First-principles data

compound & space group & theory & mean Bader charge on barium atoms [e] & mean Bader charge on gold atoms [e] & mean Bader charge on indium atoms [e] \\
\hline
BaAu4In2 & I4/mmm & r2SCAN & 1.34 & -0.63 & 0.59 \\